Computed values

compound; symmetry; system; method; remark; result
Cu2ZnSiTeSe3; Cm; (22-3) surface; r2SCAN+rVV10; -; surface formation energy 0.6 J/m²
Ba2Ag5Al5; #65; -; r2SCAN; -; "vF (rms) 6.57 10⁵ m/s; unscreened plasma frequency along a 4.51 eV; b-axis plasma energy ħω_p 4.05 eV; intraband plasma frequency for c-axis polarisation 4.18 eV"
lithium hexafluoroantimonate; #148; -; a search for hops corrected in HSE06 (with a learned potential, which alone relaxed some or all structures); here with no correction for the supercell's size; Em(V_F) for 3D percolation (HSE06) 0.57 eV
Hf5Rh3; #123; -; r2SCAN; -; "rigidity modulus 58 GPa; Young's modulus E 156 GPa"